DFT results

Q: What does r2SCAN give for GaHfPt<sub>2</sub> (#194) (remark: without LO-TO splitting)?
A: The top zone-centre optical mode is 223 1/cm.

Q: What does r2SCAN give for Ga2AlP2As (P3m1) (+1.2% biaxial strain in the (0001) plane)?
A: The strain energy per atom is 3.413 meV atom⁻¹ and the mean in-plane stress σ<sub>∥</sub> (positive = tensile) is 2.214 GPa.

Q: What does r2SCAN+D3(BJ) give for Au<sub>3</sub>F<sub>2</sub>S (#71) (+2.4% strain along [100], no Poisson relaxation) (remark: without LO-TO splitting)?
A: The top zone-centre optical mode is 343 1/cm.

Task: estimate the EV93 result for Br<sub>6</sub>I<sub>3</sub>LiNa<sub>2</sub> (#12).
Answer: relative permittivity ε<sub>r</sub> (electronic contribution, averaged over directions) 3.910 and directionally averaged long-wavelength refractive index 1.977

Q: What does LDA give for Ti5Cu (Cmmm)?
A: The calculated band gap is 0.00 eV.

Task: estimate the HSE06 result for AsGa<sub>3</sub>P<sub>2</sub> (#21).
Answer: formation enthalpy -0.49 eV per atom

Q: What does LDA give for CdPt<sub>3</sub> (#123)?
A: The frequency of the lowest Γ-point optical mode (negative values denote imaginary frequencies) is 72.69 1/cm.

Q: What does MACE-MPA-0 (machine-learned potential) give for CuMn<sub>2</sub>Y (#160)?
A: The frequency of the lowest Γ-point optical mode (negative values denote imaginary frequencies) is 101.2 1/cm.

Q: What does HSE06 give for HfRuTiZn (#139)?
A: The elastic stiffness coefficient c<sub>33</sub> is 206.1 GPa, the elastic stiffness coefficient c<sub>44</sub> is 85.08 GPa, the VRH Poisson's ratio is 0.277, the polycrystalline P-wave velocity is 5.220 km/s, the transverse acoustic velocity v<sub>T</sub> in polycrystalline form is 2.901 km/s and the Debye temperature Θ<sub>D</sub> from the average sound velocity is 380.1 K.

Q: What does LDA give for ordered SrTe<sub>0.8</sub>Se<sub>0.2</sub> (#12) (remark: doubtful: it includes the strain energy of another functional's geometry)?
A: The formation enthalpy is -1.82 eV per atom.

Task: estimate the PBEsol result for BiKNb<sub>2</sub>O<sub>6</sub> (#99).
Answer: bulk modulus B 154 GPa

Task: estimate the SevenNet-l3i5 (machine-learned potential) result for ordered SnSe<sub>0.75</sub>Te<sub>0.25</sub> (#65).
Answer: V/N 28.9 Å³/atom

Q: What does r2SCAN give for KClF6 (R-3) (remark: doubtful: two programs disagree under PBEsol)?
A: The frequency of the lowest Γ-point optical mode (negative values denote imaginary frequencies) is 65.50 1/cm.

Q: What does PBEsol give for Sr2SiSe5 (Cm)?
A: The effective mass of electrons is 0.79 mₑ.

Q: What does HSE06 give for Cu<sub>3</sub>SSe<sub>3</sub>V (#160) (remark: without LO-TO splitting)?
A: The top zone-centre optical mode is 444 1/cm.

Task: estimate the PBEsol result for FrScTe<sub>2</sub> (#194).
Answer: calculated band gap 0.72 eV

Q: What does PET-MAD-S 1.6+D3(BJ) (machine-learned potential) give for ordered AlTe<sub>0.5</sub>S<sub>0.5</sub> (#12)?
A: The bulk modulus B is 30 GPa.

Q: What does r2SCAN give for ordered Sr<sub>0.5</sub>Ca<sub>0.5</sub>N<sub>2</sub> (#5) (ε_[010] = -1%, uniaxial)?
A: The first-shell Ca bond distance (max.) is 2.764 Å and the average strain perpendicular to the loading direction is 0.351 %.

Task: estimate the PBEsol result for CuZnZr (#187).
Answer: ρ<sub>0λ</sub> along c 5.367 10⁻¹⁶ Ω m²

Task: estimate the r2SCAN result for C<sub>5</sub>Ge<sub>11</sub> (#156).
Answer: mass per unit volume 5.141 g/cm3, mean nearest-neighbour distance 2.081 Å, lattice parameter a 3.683 Å, unit-cell parameter c 23.61 Å and mean C-site bond distance (CN = 4) 2.076 Å

Q: What does LDA give for RbAgGaF5 (Pmmm)?
A: The V/N is 15.5 Å³/atom.

Q: What does PET-OMat-S (machine-learned potential) give for Ir2NiAg2 (R-3m)?
A: The V/N is 15.0 Å³/atom.

Q: What does r2SCAN give for Mg<sub>2</sub>ScSn (#123) (at 2 GPa)?
A: The electronic DOS in a window of about ±0.2 eV centered on the Fermi energy is 0.344 states/eV per atom and the mean Fermi speed is 6.859 10⁵ m/s.

Task: estimate the HSE06 result for GeS<sub>6</sub>WZr (#156) (remark: doubtful: it includes the strain energy of another functional's geometry).
Answer: formation enthalpy -0.73 eV per atom

Task: estimate the HSE06 result for GaOPS<sub>3</sub> (#1) (ε_[001] = -1.2%, uniaxial).
Answer: calculated band gap 4.14 eV

Q: What does PET-OMat-S (machine-learned potential) give for Zr4AgGa (I422)?
A: The V/N is 21.0 Å³/atom.

Task: estimate the rev-vdW-DF2 result for Hf<sub>2</sub>Ru (#164) (remark: doubtful: it includes the strain energy of another functional's geometry).
Answer: formation enthalpy -0.35 eV per atom

Q: What does r2SCAN+SOC give for BaRh<sub>2</sub>Sn (#166) (ε_[0001] = -0.75%, uniaxial)?
A: The V/N is 25.2 Å³/atom.

Task: estimate the rigid-ion Morse (force field) result for Ca2MnO3 (P-3m1).
Answer: G<sub>Hill</sub> 64.67 GPa, VRH-averaged elastic modulus E 164.7 GPa, elastic stiffness coefficient c<sub>11</sub> 195.2 GPa, elastic stiffness coefficient c<sub>12</sub> 78.22 GPa, elastic stiffness coefficient c<sub>13</sub> 86.84 GPa and elastic stiffness coefficient c<sub>33</sub> 197.4 GPa

Q: What does HSE06 give for Al<sub>3</sub>Ga<sub>2</sub>InSb<sub>6</sub> (#25)?
A: The calculated band gap is 1.13 eV.

Q: What does HSE06 give for Ca2Cd3Se4Te (Cm) (remark: without LO-TO splitting)?
A: The top zone-centre optical mode is 200 1/cm.

Task: estimate the HSE06 result for ordered RaMg<sub>2</sub>Se<sub>1.5</sub>S<sub>1.5</sub> (#5).
Answer: V/N 25.4 Å³/atom